Simulation summary

- wurtzite Al0.67Sc0.33N(0001) film sandwiched between two Al(001) electrodes under short-circuit boundary conditions, tFE = 8 cation layers, ordered alloy (minority-cation zigzag chains), Al (fcc) strained to the FE, abrupt interfaces, single domain: TASK on r2SCAN+rVV10 geometries (remark: the same calculation in HSE06 missed its lab check; an electrode reconstructed) electron barrier (interface that the polarization points away from) 0.81 eV, electron barrier (interface that the polarization points toward) 1.61 eV, hole barrier (interface that the polarization points away from) 3.20 eV, hole barrier (interface that the polarization points toward) 2.40 eV
- polar Pca2_1 Hf0.5Zr0.5O2(111) slab between the (0001) faces of two ruthenium electrodes shorted together, 6 cation planes thick, ordered alloy, hcp Ru strained to fit the film, abrupt single-domain model, polarization counted from cubic fluorite, with W in place of all the outermost cations and 1 O added for each outermost cation at its top interface, polarized away from the top interface: PBEsol with a finer k-mesh on r2SCAN+rVV10 geometries (remark: the same calculation in HSE06 missed its lab check; the film became distorted at an interface) electron barrier (interface that the polarization points away from) 1.51 eV, electron barrier (interface that the polarization points toward) 1.71 eV, hole barrier (interface that the polarization points away from) 2.45 eV, hole barrier (interface that the polarization points toward) 2.25 eV
- polar tetragonal (P4mm) KNbO3(001) slab between the (001) faces of two short-circuited aluminum electrodes, 17 cation planes thick, ending in NbO2, fcc Al strained to fit the film, abrupt single-domain model: HSE06 band edges on the r2SCAN+rVV10 line-up (remark: this method missed its lab check; sensitive to the k-mesh; carriers spilled into the film in r2SCAN+rVV10, so barriers and fields reflect a pinned band edge, not the interface) electron barrier (interface that the polarization points away from) -0.13 eV, electron barrier (interface that the polarization points toward) -0.11 eV, hole barrier (interface that the polarization points away from) 3.04 eV, hole barrier (interface that the polarization points toward) 3.02 eV
- polar Pca2_1 Hf0.5Zr0.5O2(001) slab between the (110) faces of two molybdenum electrodes shorted together, 8 cation planes thick, ordered alloy, bcc Mo strained to fit the film, abrupt single-domain model, polarization counted from cubic fluorite, with 1/2 O removed for each outermost cation at its top interface, polarized toward the top interface: r2SCAN+rVV10 (remark: the same calculation in HSE06 missed its lab check) electron barrier (interface that the polarization points away from) 1.58 eV, electron barrier (interface that the polarization points toward) 0.97 eV, hole barrier (interface that the polarization points away from) 3.02 eV, hole barrier (interface that the polarization points toward) 3.63 eV
- orthorhombic (Pca2_1) ZrO2(001) ferroelectric capacitor with W-terminated WN(0001) electrodes at zero bias, 8 cation monolayers, single-domain state, abrupt contacts to NiAs-type WN strained onto the film, P defined relative to centrosymmetric cubic fluorite: HSE06 band edges on the r2SCAN+rVV10 line-up (remark: this method missed its lab check; the electrode is strained by up to 6.8%) electron barrier (interface that the polarization points away from) 2.37 eV, electron barrier (interface that the polarization points toward) 2.35 eV, hole barrier (interface that the polarization points away from) 3.20 eV, hole barrier (interface that the polarization points toward) 3.22 eV
- polar Pca2_1 Hf0.5Zr0.5O2(001) slab between the (110) faces of two tungsten electrodes shorted together, abrupt-interface single-domain slab with 8 cation planes, ordered cation arrangement, film lattice imposed in plane on bcc W, zero of polarization at cubic fluorite, 1/2 F inserted at the top interface per topmost cation, P toward the top electrode: r2SCAN+rVV10 (remark: the same calculation in HSE06 missed its lab check) electron barrier (interface that the polarization points away from) 1.71 eV, electron barrier (interface that the polarization points toward) 1.97 eV, hole barrier (interface that the polarization points away from) 2.92 eV, hole barrier (interface that the polarization points toward) 2.66 eV
- wurtzite GaN(0001) film sandwiched between Si-terminated CoSi2(111) electrodes under short-circuit conditions, 8 cation layers thick, fluorite-structure CoSi2 strained to match the film, single domain with abrupt interfaces: LDA on r2SCAN+rVV10 geometries (remark: the same calculation in HSE06 missed its lab check; an electrode reconstructed; a band edge is near the Fermi level in r2SCAN+rVV10, so carriers may spill into the film; in GaN, electron barriers came out too high and hole barriers too low) electron barrier (interface that the polarization points away from) 0.07 eV, electron barrier (interface that the polarization points toward) 0.89 eV, hole barrier (interface that the polarization points away from) 1.88 eV, hole barrier (interface that the polarization points toward) 1.06 eV
- polar tetragonal (P4mm) PbTiO3(001) slab between the (001) faces of two short-circuited platinum electrodes, 21 cation planes thick, ending in TiO2, fcc Pt strained to fit the film, abrupt single-domain model: LDA on r2SCAN+rVV10 geometries (remark: the same calculation in HSE06 missed its lab check; a band edge may be pinned at the Fermi level) electron barrier (interface that the polarization points away from) 0.65 eV, electron barrier (interface that the polarization points toward) 0.20 eV, hole barrier (interface that the polarization points away from) 0.98 eV, hole barrier (interface that the polarization points toward) 1.43 eV